Relaxed structures from a DFT study of Cr on Si's site at the Si core of the Frank partial of vacancy type in SiC (P63mc)

They can include metastable forms and reference structures, such as a clean host or a free molecule. Learned potentials proposed many of the starting structures, and made any amorphous part.

The defect in the perfect supercell (C384CrSi383, net moment 2 μB), relaxed in r2SCAN:
768
Lattice="15.992 -20.1532 0 15.992 20.1532 0 0 0 12.3107" pbc="T T T"
C 15.992 -18.223 0
Si 17.776 -17.634 0
C 17.773 -15.736 0
Si 15.992 -15.119 0
C 10.661 -13.227 0
C 15.992 -13.228 0
C 21.323 -13.227 0
Si 14.215 -12.597 0
Si 19.546 -12.596 0
C 8.884 -10.702 0
C 14.215 -10.702 0
C 19.546 -10.701 0
Si 10.661 -10.078 0
Si 15.992 -10.078 0
Si 21.323 -10.078 0
C 10.662 -8.189 0
C 15.992 -8.189 0
C 21.323 -8.189 0
Si 7.108 -7.559 0
Si 12.438 -7.558 0
Si 17.769 -7.558 0
Si 23.099 -7.558 0
C 7.109 -5.664 0
C 12.439 -5.663 0
C 17.769 -5.663 0
C 23.099 -5.664 0
Si 5.332 -5.041 0
Si 10.662 -5.04 0
Si 15.992 -5.04 0
Si 21.322 -5.04 0
Si 26.653 -5.04 0
C 5.333 -3.152 0
C 10.663 -3.151 0
C 15.992 -3.151 0
C 21.322 -3.151 0
C 26.652 -3.151 0
Si 3.556 -2.522 0
Si 8.886 -2.52 0
Si 14.216 -2.52 0
Si 19.545 -2.52 0
Si 24.875 -2.52 0
C 3.56 -0.626 0
C 8.887 -0.625 0
C 14.216 -0.625 0
C 19.545 -0.625 0
C 24.874 -0.625 0
C 30.134 -0.649 0
Si 5.337 -0.001 0
Si 10.663 -0.001 0
Si 15.992 -0.001 0
Si 21.321 -0.001 0
Si 26.65 -0.002 0
C 5.333 1.888 0
C 10.663 1.887 0
C 15.992 1.887 0
C 21.322 1.887 0
C 26.652 1.887 0
Si 7.11 2.519 0
Si 12.439 2.518 0
Si 17.769 2.518 0
Si 23.099 2.519 0
Si 28.429 2.519 0
C 7.109 4.413 0
C 12.439 4.413 0
C 17.769 4.413 0
C 23.099 4.413 0
C 28.43 4.414 0
Si 5.332 5.038 0
Si 10.662 5.037 0
Si 15.992 5.037 0
Si 21.322 5.037 0
Si 26.653 5.037 0
C 10.662 6.926 0
C 15.992 6.926 0
C 21.323 6.926 0
Si 8.885 7.557 0
Si 14.215 7.556 0
Si 19.546 7.557 0
Si 24.876 7.557 0
C 8.884 9.451 0
C 14.215 9.451 0
C 19.546 9.451 0
Si 10.661 10.075 0
Si 15.992 10.075 0
Si 21.323 10.075 0
C 10.661 11.963 0
C 15.992 11.963 0
C 21.323 11.963 0
Si 12.438 12.594 0
Si 17.769 12.594 0
C 12.437 14.488 0
C 17.769 14.49 0
Si 15.992 15.114 0
C 15.992 17.012 0
Si 14.202 17.625 0
Cr 15.992 20.119 0
Si 15.1 -17.634 1.544
C 15.101 -15.735 1.542
Si 13.325 -15.115 1.54
Si 18.659 -15.115 1.539
C 13.326 -13.226 1.539
C 18.658 -13.226 1.539
Si 11.549 -12.596 1.539
Si 16.881 -12.597 1.539
C 11.55 -10.701 1.539
C 16.881 -10.702 1.539
C 22.211 -10.702 1.539
Si 7.996 -10.078 1.539
Si 13.327 -10.078 1.539
Si 18.657 -10.078 1.539
C 7.996 -8.189 1.539
C 13.327 -8.189 1.539
C 18.657 -8.189 1.539
C 23.988 -8.189 1.539
Si 9.773 -7.558 1.539
Si 15.104 -7.558 1.539
Si 20.434 -7.558 1.539
Si 25.765 -7.559 1.539
C 9.774 -5.663 1.539
C 15.104 -5.663 1.539
C 20.434 -5.663 1.539
C 25.764 -5.664 1.539
Si 7.997 -5.04 1.539
Si 13.327 -5.04 1.539
Si 18.657 -5.04 1.539
Si 23.987 -5.04 1.539
C 2.671 -3.156 1.539
C 7.998 -3.151 1.539
C 13.327 -3.151 1.539
C 18.657 -3.151 1.539
C 23.987 -3.151 1.539
C 29.315 -3.156 1.543
Si 6.221 -2.52 1.539
Si 11.551 -2.52 1.539
Si 16.881 -2.52 1.539
Si 22.21 -2.52 1.539
Si 27.539 -2.52 1.54
C 6.223 -0.625 1.539
C 11.551 -0.625 1.539
C 16.88 -0.625 1.539
C 22.209 -0.625 1.539
C 27.53 -0.625 1.545
Si 2.68 0.003 1.542
Si 7.999 -0.001 1.539
Si 13.328 -0.001 1.539
Si 18.657 -0.001 1.539
Si 23.986 -0.001 1.539
Si 29.307 0.003 1.548
C 2.67 1.89 1.54
C 7.998 1.888 1.539
C 13.328 1.887 1.539
C 18.657 1.887 1.539
C 23.987 1.887 1.539
C 29.314 1.89 1.542
Si 4.446 2.52 1.54
Si 9.775 2.519 1.539
Si 15.104 2.518 1.539
Si 20.434 2.518 1.539
Si 25.763 2.519 1.539
C 4.444 4.415 1.539
C 9.774 4.413 1.539
C 15.104 4.413 1.539
C 20.434 4.413 1.539
C 25.764 4.413 1.539
Si 7.997 5.037 1.539
Si 13.327 5.037 1.539
Si 18.657 5.037 1.539
Si 23.987 5.037 1.539
C 7.997 6.926 1.539
C 13.327 6.925 1.539
C 18.657 6.926 1.539
C 23.988 6.926 1.539
Si 6.22 7.557 1.539
Si 11.55 7.556 1.539
Si 16.881 7.556 1.539
Si 22.211 7.557 1.539
C 11.55 9.451 1.539
C 16.881 9.451 1.539
C 22.211 9.451 1.539
Si 7.996 10.075 1.539
Si 13.327 10.075 1.539
Si 18.657 10.075 1.539
C 13.326 11.963 1.539
C 18.658 11.964 1.539
Si 15.104 12.594 1.539
Si 20.435 12.594 1.539
C 15.103 14.489 1.539
C 20.436 14.488 1.539
Si 13.325 15.11 1.54
Si 18.66 15.11 1.539
Si 16.887 17.625 1.549
C 0.925 -0.649 1.6
Si 15.988 -20.15 3.089
C 15.991 -18.263 3.081
Si 17.769 -17.634 3.078
C 17.769 -15.739 3.077
Si 15.992 -15.114 3.079
C 10.661 -13.227 3.078
C 15.992 -13.226 3.078
C 21.323 -13.227 3.078
Si 14.215 -12.596 3.078
Si 19.546 -12.596 3.078
C 8.884 -10.701 3.078
C 14.215 -10.701 3.078
C 19.546 -10.701 3.078
Si 10.661 -10.078 3.078
Si 15.992 -10.078 3.078
Si 21.323 -10.078 3.078
C 10.662 -8.189 3.078
C 15.992 -8.189 3.078
C 21.323 -8.189 3.078
Si 7.108 -7.558 3.078
Si 12.438 -7.558 3.078
Si 17.769 -7.558 3.078
Si 23.099 -7.558 3.078
C 7.109 -5.664 3.078
C 12.439 -5.663 3.078
C 17.769 -5.663 3.078
C 23.099 -5.664 3.078
Si 5.332 -5.04 3.078
Si 10.662 -5.04 3.078
Si 15.992 -5.04 3.078
Si 21.322 -5.04 3.078
Si 26.652 -5.04 3.078
C 5.333 -3.152 3.078
C 10.663 -3.151 3.078
C 15.992 -3.151 3.078
C 21.322 -3.151 3.078
C 26.651 -3.152 3.079
Si 3.557 -2.52 3.078
Si 8.886 -2.52 3.078
Si 14.216 -2.52 3.078
Si 19.545 -2.52 3.078
Si 24.874 -2.52 3.078
C 3.566 -0.625 3.083
C 8.887 -0.625 3.078
C 14.216 -0.625 3.078
C 19.545 -0.625 3.078
C 24.871 -0.625 3.079
C 30.204 -0.626 3.081
Si 5.339 0 3.08
Si 10.663 -0.001 3.078
Si 15.992 -0.001 3.078
Si 21.321 -0.001 3.078
Si 26.646 0 3.082
C 5.334 1.888 3.078
C 10.663 1.887 3.078
C 15.992 1.887 3.078
C 21.322 1.887 3.078
C 26.65 1.888 3.079
Si 7.11 2.519 3.078
Si 12.439 2.518 3.078
Si 17.769 2.518 3.078
Si 23.098 2.519 3.078
Si 28.426 2.521 3.08
C 7.109 4.414 3.078
C 12.439 4.413 3.078
C 17.769 4.413 3.078
C 23.099 4.413 3.078
C 28.428 4.415 3.079
Si 5.332 5.037 3.078
Si 10.662 5.037 3.078
Si 15.992 5.037 3.078
Si 21.322 5.037 3.078
Si 26.652 5.038 3.078
C 10.662 6.926 3.078
C 15.992 6.925 3.078
C 21.322 6.926 3.078
Si 8.885 7.557 3.078
Si 14.215 7.556 3.078
Si 19.546 7.557 3.078
Si 24.876 7.557 3.078
C 8.884 9.451 3.078
C 14.215 9.451 3.078
C 19.546 9.451 3.078
Si 10.661 10.075 3.078
Si 15.992 10.075 3.078
Si 21.323 10.075 3.078
C 10.661 11.963 3.078
C 15.992 11.963 3.078
C 21.323 11.963 3.078
Si 12.438 12.593 3.078
Si 17.769 12.594 3.078
C 12.437 14.487 3.079
C 17.769 14.489 3.078
Si 15.991 15.11 3.079
C 15.99 16.997 3.082
Si 14.214 17.631 3.079
Si 15.102 -17.632 4.618
C 15.102 -15.738 4.617
Si 13.325 -15.115 4.617
Si 18.658 -15.116 4.617
C 13.326 -13.226 4.617
C 18.658 -13.227 4.617
Si 11.549 -12.596 4.617
Si 16.881 -12.596 4.617
C 11.55 -10.701 4.617
C 16.881 -10.701 4.617
C 22.211 -10.702 4.617
Si 7.996 -10.078 4.617
Si 13.327 -10.078 4.617
Si 18.658 -10.078 4.617
C 7.996 -8.189 4.617
C 13.327 -8.189 4.617
C 18.657 -8.189 4.617
C 23.988 -8.19 4.617
Si 9.773 -7.558 4.617
Si 15.104 -7.558 4.616
Si 20.434 -7.558 4.617
Si 25.764 -7.559 4.617
C 9.774 -5.663 4.617
C 15.104 -5.663 4.616
C 20.434 -5.663 4.616
C 25.764 -5.664 4.617
Si 7.997 -5.04 4.617
Si 13.327 -5.04 4.617
Si 18.657 -5.04 4.616
Si 23.987 -5.04 4.617
C 2.666 -3.15 4.616
C 7.998 -3.151 4.617
C 13.328 -3.151 4.616
C 18.657 -3.151 4.616
C 23.986 -3.151 4.617
C 29.317 -3.152 4.617
Si 6.222 -2.52 4.617
Si 11.551 -2.52 4.616
Si 16.88 -2.52 4.616
Si 22.21 -2.52 4.617
Si 27.54 -2.52 4.617
C 0.888 -0.625 4.624
C 6.224 -0.625 4.618
C 11.552 -0.625 4.616
C 16.88 -0.625 4.616
C 22.208 -0.625 4.617
C 27.538 -0.625 4.618
Si 2.667 -0.001 4.617
Si 8 -0.001 4.617
Si 13.328 -0.001 4.616
Si 18.657 -0.001 4.616
Si 23.984 -0.001 4.617
Si 29.315 -0.001 4.619
C 2.666 1.887 4.617
C 7.998 1.887 4.617
C 13.328 1.887 4.616
C 18.657 1.887 4.616
C 23.986 1.888 4.617
C 29.317 1.888 4.617
Si 4.444 2.518 4.617
Si 9.775 2.519 4.617
Si 15.104 2.518 4.616
Si 20.433 2.519 4.616
Si 25.762 2.519 4.617
C 4.443 4.413 4.617
C 9.774 4.413 4.617
C 15.104 4.413 4.616
C 20.434 4.413 4.616
C 25.763 4.414 4.617
Si 7.997 5.037 4.617
Si 13.327 5.037 4.616
Si 18.657 5.037 4.616
Si 23.987 5.037 4.617
C 7.997 6.926 4.617
C 13.327 6.925 4.616
C 18.657 6.926 4.616
C 23.987 6.926 4.617
Si 6.22 7.557 4.617
Si 11.55 7.556 4.617
Si 16.881 7.556 4.616
Si 22.211 7.557 4.617
C 11.55 9.451 4.617
C 16.881 9.451 4.616
C 22.211 9.451 4.617
Si 7.996 10.075 4.617
Si 13.327 10.074 4.617
Si 18.657 10.075 4.617
C 13.326 11.963 4.617
C 18.658 11.964 4.617
Si 15.103 12.593 4.617
Si 20.434 12.595 4.617
C 15.102 14.487 4.617
C 20.435 14.49 4.617
Si 13.325 15.112 4.617
Si 18.658 15.114 4.617
Si 16.88 17.633 4.618
C 15.991 -18.264 6.155
Si 17.769 -17.635 6.155
C 17.769 -15.74 6.155
Si 15.992 -15.115 6.155
C 10.661 -13.227 6.155
C 15.992 -13.226 6.155
C 21.323 -13.227 6.155
Si 14.215 -12.596 6.155
Si 19.546 -12.596 6.155
C 8.884 -10.701 6.155
C 14.215 -10.701 6.155
C 19.546 -10.702 6.155
Si 10.661 -10.078 6.155
Si 15.992 -10.078 6.155
Si 21.323 -10.078 6.155
C 10.662 -8.189 6.155
C 15.992 -8.189 6.155
C 21.322 -8.189 6.155
Si 7.108 -7.558 6.155
Si 12.439 -7.558 6.155
Si 17.769 -7.558 6.155
Si 23.099 -7.559 6.155
C 7.108 -5.663 6.155
C 12.439 -5.664 6.155
C 17.769 -5.663 6.155
C 23.099 -5.664 6.155
Si 5.331 -5.04 6.155
Si 10.662 -5.04 6.155
Si 15.992 -5.04 6.155
Si 21.322 -5.04 6.155
Si 26.652 -5.04 6.155
C 5.332 -3.151 6.155
C 10.663 -3.151 6.155
C 15.992 -3.151 6.155
C 21.322 -3.151 6.155
C 26.652 -3.152 6.155
Si 3.555 -2.52 6.155
Si 8.887 -2.52 6.155
Si 14.216 -2.52 6.155
Si 19.545 -2.52 6.155
Si 24.875 -2.52 6.155
C 3.556 -0.625 6.155
C 8.888 -0.625 6.155
C 14.216 -0.625 6.155
C 19.544 -0.625 6.155
C 24.873 -0.625 6.155
C 30.205 -0.625 6.155
Si -0.002 0.001 6.155
Si 5.334 -0.002 6.155
Si 10.664 -0.001 6.155
Si 15.992 -0.001 6.155
Si 21.32 -0.001 6.155
Si 26.65 -0.001 6.155
C 5.332 1.887 6.155
C 10.663 1.887 6.155
C 15.992 1.887 6.155
C 21.321 1.887 6.155
C 26.651 1.888 6.155
Si 7.109 2.519 6.155
Si 12.44 2.518 6.155
Si 17.769 2.518 6.155
Si 23.098 2.519 6.155
Si 28.428 2.519 6.155
C 7.108 4.413 6.155
C 12.439 4.413 6.155
C 17.769 4.413 6.155
C 23.098 4.414 6.155
C 28.429 4.414 6.155
Si 5.331 5.037 6.155
Si 10.662 5.037 6.155
Si 15.992 5.037 6.155
Si 21.322 5.037 6.155
Si 26.652 5.038 6.155
C 10.662 6.926 6.155
C 15.992 6.925 6.155
C 21.322 6.926 6.155
Si 8.885 7.557 6.155
Si 14.215 7.556 6.155
Si 19.546 7.557 6.155
Si 24.876 7.557 6.155
C 8.884 9.451 6.155
C 14.215 9.451 6.155
C 19.546 9.451 6.155
Si 10.661 10.075 6.155
Si 15.992 10.074 6.155
Si 21.323 10.075 6.155
C 10.661 11.963 6.155
C 15.992 11.963 6.155
C 21.323 11.964 6.155
Si 12.438 12.594 6.155
Si 17.769 12.595 6.155
C 12.437 14.489 6.155
C 17.769 14.489 6.155
Si 15.991 15.112 6.155
C 15.991 17.001 6.155
Si 14.214 17.633 6.155
Si 15.102 -17.632 7.692
C 15.102 -15.738 7.693
Si 13.325 -15.115 7.694
Si 18.658 -15.116 7.694
C 13.326 -13.226 7.694
C 18.658 -13.227 7.694
Si 11.549 -12.596 7.694
Si 16.881 -12.596 7.694
C 11.55 -10.701 7.694
C 16.881 -10.701 7.694
C 22.211 -10.702 7.694
Si 7.996 -10.078 7.694
Si 13.327 -10.078 7.694
Si 18.658 -10.078 7.694
C 7.996 -8.189 7.694
C 13.327 -8.189 7.694
C 18.657 -8.189 7.694
C 23.988 -8.19 7.694
Si 9.773 -7.558 7.694
Si 15.104 -7.558 7.694
Si 20.434 -7.558 7.694
Si 25.764 -7.559 7.694
C 9.774 -5.663 7.694
C 15.104 -5.663 7.694
C 20.434 -5.663 7.694
C 25.764 -5.664 7.694
Si 7.997 -5.04 7.694
Si 13.327 -5.04 7.694
Si 18.657 -5.04 7.694
Si 23.987 -5.04 7.694
C 2.666 -3.15 7.694
C 7.998 -3.151 7.694
C 13.328 -3.151 7.694
C 18.657 -3.151 7.694
C 23.986 -3.151 7.694
C 29.317 -3.152 7.694
Si 6.222 -2.52 7.694
Si 11.551 -2.52 7.694
Si 16.88 -2.52 7.694
Si 22.21 -2.52 7.694
Si 27.54 -2.52 7.694
C 0.888 -0.625 7.686
C 6.224 -0.625 7.692
C 11.552 -0.625 7.694
C 16.88 -0.625 7.694
C 22.208 -0.625 7.694
C 27.538 -0.625 7.693
Si 2.667 -0.002 7.693
Si 8 -0.001 7.693
Si 13.328 -0.001 7.694
Si 18.657 -0.001 7.694
Si 23.984 -0.001 7.693
Si 29.315 -0.001 7.692
C 2.666 1.887 7.694
C 7.998 1.887 7.694
C 13.328 1.887 7.694
C 18.657 1.887 7.694
C 23.986 1.888 7.694
C 29.317 1.888 7.694
Si 4.444 2.518 7.694
Si 9.775 2.519 7.694
Si 15.104 2.518 7.694
Si 20.433 2.519 7.694
Si 25.762 2.519 7.693
C 4.443 4.413 7.694
C 9.774 4.413 7.694
C 15.104 4.413 7.694
C 20.434 4.413 7.694
C 25.763 4.414 7.694
Si 7.997 5.037 7.694
Si 13.327 5.037 7.694
Si 18.657 5.037 7.694
Si 23.987 5.037 7.694
C 7.997 6.926 7.694
C 13.327 6.925 7.694
C 18.657 6.926 7.694
C 23.987 6.926 7.694
Si 6.22 7.557 7.694
Si 11.55 7.556 7.694
Si 16.881 7.556 7.694
Si 22.211 7.557 7.694
C 11.55 9.451 7.694
C 16.881 9.451 7.694
C 22.211 9.451 7.694
Si 7.996 10.075 7.694
Si 13.327 10.074 7.694
Si 18.657 10.075 7.694
C 13.326 11.963 7.694
C 18.658 11.964 7.694
Si 15.103 12.593 7.694
Si 20.434 12.595 7.694
C 15.102 14.487 7.693
C 20.435 14.49 7.694
Si 13.325 15.112 7.694
Si 18.657 15.114 7.694
Si 16.88 17.633 7.693
Si 15.988 -20.15 9.222
C 15.991 -18.263 9.229
Si 17.769 -17.634 9.233
C 17.769 -15.739 9.233
Si 15.992 -15.114 9.232
C 10.661 -13.227 9.233
C 15.992 -13.226 9.232
C 21.323 -13.227 9.233
Si 14.215 -12.596 9.233
Si 19.546 -12.596 9.233
C 8.884 -10.701 9.233
C 14.215 -10.701 9.233
C 19.546 -10.701 9.233
Si 10.661 -10.078 9.233
Si 15.992 -10.078 9.233
Si 21.323 -10.078 9.233
C 10.662 -8.189 9.233
C 15.992 -8.189 9.233
C 21.323 -8.189 9.233
Si 7.108 -7.558 9.233
Si 12.438 -7.558 9.233
Si 17.769 -7.558 9.233
Si 23.099 -7.558 9.233
C 7.109 -5.664 9.233
C 12.439 -5.663 9.233
C 17.769 -5.663 9.233
C 23.099 -5.664 9.233
Si 5.332 -5.04 9.233
Si 10.662 -5.04 9.233
Si 15.992 -5.04 9.233
Si 21.322 -5.04 9.233
Si 26.652 -5.04 9.232
C 5.333 -3.152 9.233
C 10.663 -3.151 9.233
C 15.992 -3.151 9.233
C 21.322 -3.151 9.233
C 26.651 -3.152 9.232
Si 3.557 -2.52 9.232
Si 8.886 -2.52 9.233
Si 14.216 -2.52 9.233
Si 19.545 -2.52 9.233
Si 24.874 -2.52 9.232
C 3.566 -0.625 9.228
C 8.887 -0.625 9.233
C 14.216 -0.625 9.233
C 19.545 -0.625 9.233
C 24.871 -0.625 9.231
C 30.204 -0.626 9.23
Si 5.339 0 9.231
Si 10.663 -0.001 9.233
Si 15.992 -0.001 9.233
Si 21.321 -0.001 9.233
Si 26.646 0 9.229
C 5.334 1.888 9.232
C 10.663 1.887 9.233
C 15.992 1.887 9.233
C 21.322 1.887 9.233
C 26.65 1.888 9.232
Si 7.11 2.519 9.232
Si 12.439 2.518 9.233
Si 17.769 2.518 9.233
Si 23.098 2.519 9.233
Si 28.426 2.521 9.231
C 7.109 4.414 9.233
C 12.439 4.413 9.233
C 17.769 4.413 9.233
C 23.099 4.413 9.233
C 28.428 4.415 9.232
Si 5.332 5.037 9.233
Si 10.662 5.037 9.233
Si 15.992 5.037 9.233
Si 21.322 5.037 9.233
Si 26.652 5.038 9.233
C 10.662 6.926 9.233
C 15.992 6.925 9.233
C 21.322 6.926 9.233
Si 8.885 7.557 9.233
Si 14.215 7.556 9.233
Si 19.546 7.557 9.233
Si 24.876 7.557 9.233
C 8.884 9.451 9.233
C 14.215 9.451 9.233
C 19.546 9.451 9.233
Si 10.661 10.075 9.233
Si 15.992 10.075 9.233
Si 21.323 10.075 9.233
C 10.661 11.963 9.233
C 15.992 11.963 9.233
C 21.323 11.963 9.233
Si 12.438 12.593 9.232
Si 17.769 12.594 9.233
C 12.437 14.487 9.232
C 17.769 14.489 9.233
Si 15.991 15.11 9.231
C 15.99 16.997 9.229
Si 14.214 17.631 9.232
C 0.925 -0.649 10.711
Si 15.1 -17.634 10.767
C 15.101 -15.735 10.768
Si 13.325 -15.115 10.771
Si 18.659 -15.115 10.771
C 13.326 -13.226 10.772
C 18.658 -13.226 10.771
Si 11.549 -12.596 10.772
Si 16.881 -12.597 10.772
C 11.55 -10.701 10.772
C 16.881 -10.702 10.772
C 22.211 -10.702 10.772
Si 7.996 -10.078 10.772
Si 13.327 -10.078 10.772
Si 18.657 -10.078 10.772
C 7.996 -8.189 10.772
C 13.327 -8.189 10.772
C 18.657 -8.189 10.772
C 23.988 -8.189 10.772
Si 9.773 -7.558 10.772
Si 15.104 -7.558 10.772
Si 20.434 -7.558 10.772
Si 25.765 -7.559 10.772
C 9.774 -5.663 10.772
C 15.104 -5.663 10.772
C 20.434 -5.663 10.772
C 25.764 -5.664 10.772
Si 7.997 -5.04 10.772
Si 13.327 -5.04 10.772
Si 18.657 -5.04 10.772
Si 23.987 -5.04 10.772
C 2.671 -3.156 10.771
C 7.998 -3.151 10.772
C 13.327 -3.151 10.772
C 18.657 -3.151 10.772
C 23.987 -3.151 10.772
C 29.315 -3.156 10.768
Si 6.221 -2.52 10.772
Si 11.551 -2.52 10.772
Si 16.881 -2.52 10.772
Si 22.21 -2.52 10.772
Si 27.539 -2.52 10.77
C 6.223 -0.625 10.771
C 11.551 -0.625 10.772
C 16.88 -0.625 10.772
C 22.209 -0.625 10.772
C 27.53 -0.625 10.766
Si 2.68 0.002 10.768
Si 7.999 -0.001 10.772
Si 13.328 -0.001 10.772
Si 18.657 -0.001 10.772
Si 23.986 -0.001 10.771
Si 29.307 0.003 10.762
C 2.67 1.89 10.77
C 7.998 1.888 10.772
C 13.328 1.887 10.772
C 18.657 1.887 10.772
C 23.987 1.887 10.772
C 29.314 1.89 10.769
Si 4.446 2.52 10.771
Si 9.775 2.519 10.772
Si 15.104 2.518 10.772
Si 20.434 2.518 10.772
Si 25.763 2.519 10.772
C 4.444 4.415 10.771
C 9.774 4.413 10.772
C 15.104 4.413 10.772
C 20.434 4.413 10.772
C 25.764 4.413 10.772
Si 7.997 5.037 10.772
Si 13.327 5.037 10.772
Si 18.657 5.037 10.772
Si 23.987 5.037 10.772
C 7.997 6.926 10.772
C 13.327 6.925 10.772
C 18.657 6.926 10.772
C 23.988 6.926 10.772
Si 6.22 7.557 10.772
Si 11.55 7.556 10.772
Si 16.881 7.556 10.772
Si 22.211 7.557 10.772
C 11.55 9.451 10.772
C 16.881 9.451 10.772
C 22.211 9.451 10.772
Si 7.996 10.075 10.772
Si 13.327 10.075 10.772
Si 18.657 10.075 10.772
C 13.326 11.963 10.772
C 18.658 11.964 10.772
Si 15.104 12.594 10.772
Si 20.435 12.594 10.772
C 15.103 14.489 10.772
C 20.436 14.488 10.772
Si 13.325 15.11 10.77
Si 18.66 15.11 10.771
Si 16.887 17.625 10.761
